Simulation summary

We ran HSE06 hybrid DFT on a substitutional Mo dopant in Si (charge -1, spin 1/2, about D2d symmetry, nucleus: Si with 4 Si at 2.35 to 2.36 Å, 7.71 Å from the atom with the most spin, mean of 4 alike) (remark: the isotropic part lacks core polarization) and found that its weakest principal silicon-29 hyperfine coupling is -1.42 MHz, its intermediate-magnitude principal value of the ²⁹Si hyperfine tensor is -1.55 MHz and its ²⁹Si A-tensor eigenvalue of greatest magnitude is -1.79 MHz.

When Ti on Si's site next to a vacancy of C in 4H-SiC (P63mc) (4H polytype, charge -1, spin 1/2, on the hexagonal site of C and the quasi-cubic site of Si, about Cs symmetry, nucleus: Si with 4 C at 1.85 to 1.89 Å, 3.12 Å from the atom with the most spin, mean of 2 alike) is calculated with HSE06 hybrid DFT (remark: the isotropic part lacks core polarization), the weakest principal silicon-29 hyperfine coupling is -10.0 MHz, the intermediate-magnitude principal value of the ²⁹Si hyperfine tensor is -10.8 MHz and the ²⁹Si A-tensor eigenvalue of greatest magnitude is -11.4 MHz.